DFT results

With DFT (LDA), we obtain for Sn3S2Se4 (No. 164) (ordering with P-3m1 symmetry, 17% of pairs unlike) (remark: doubtful: it includes the strain energy of another functional's geometry) an energy relative to the P-3m1 order with 33% unlike pairs of -0.121 meV/atom. With DFT (LDA), we obtain for Sn3SeTe2 (No. 164) (ordering with P3m1 symmetry, 17% of pairs unlike) (remark: doubtful: it includes the strain energy of another functional's geometry) an energy relative to the P-3m1 order with 33% unlike pairs of 1.214 meV/atom. With DFT-HSE06, we obtain for Al3SbAs2 (P-3m1) (P3m1 order with 33% unlike pairs) (remark: doubtful: it includes the strain energy of another functional's geometry) an energy relative to the P-3m1 order with 33% unlike pairs of 0.864 meV/atom. With TPSS, we obtain for Ti2CN (No. 156) (remark: doubtful: it includes the strain energy of another functional's geometry) an energy relative to the P-3m1 order with 33% unlike pairs of 6.682 meV/atom. Calculations on BaSn2Te3 (No. 164) (ordering with P3m1 symmetry, 17% of pairs unlike) with DFT (LDA) (remark: doubtful: it includes the strain energy of another functional's geometry) yield an energy relative to the P-3m1 order with 33% unlike pairs of -11.54 meV/atom. With LDA (VWN), we obtain for Ba3OS2 (P-3m1) (P3m1 order with 33% unlike pairs) (remark: doubtful: it includes the strain energy of another functional's geometry) an energy relative to the P-3m1 order with 33% unlike pairs of 0.009 meV/atom. Calculations on Sr2MgTe3 (No. 164) (ordering with P3m1 symmetry, 17% of pairs unlike) with DFT-r2SCAN yield an energy relative to the P-3m1 order with 33% unlike pairs of 5.003 meV/atom. Calculations on Ba2PbS3 (No. 164) (ordering with P3m1 symmetry, 17% of pairs unlike) with CAM-B3LYP (remark: doubtful: it includes the strain energy of another functional's geometry) yield an energy relative to the P-3m1 order with 33% unlike pairs of 0.957 meV/atom. With DFT-HSE06, we obtain for Y3As2Bi (No. 164) (ordering with P3m1 symmetry, 33% of pairs unlike) (remark: doubtful: it includes the strain energy of another functional's geometry) an energy relative to the P-3m1 order with 33% unlike pairs of -0.689 meV/atom. With CAM-B3LYP, we obtain for Fr2KI3 (No. 164) (ordering with P3m1 symmetry, 33% of pairs unlike) (remark: doubtful: it includes the strain energy of another functional's geometry) an energy relative to the P-3m1 order with 33% unlike pairs of 0.016 meV/atom. With SevenNet-l3i5 (machine-learned potential), we obtain for Sr2YO3 (No. 164) (ordering with P3m1 symmetry, 17% of pairs unlike) an energy relative to the P-3m1 order with 33% unlike pairs of -18.60 meV/atom. Calculations on Pb3S2Te (No. 164) (ordering with P-3m1 symmetry, 17% of pairs unlike) with mBEEF (remark: doubtful: it includes the strain energy of another functional's geometry) yield an energy relative to the P-3m1 order with 33% unlike pairs of -1.183 meV/atom.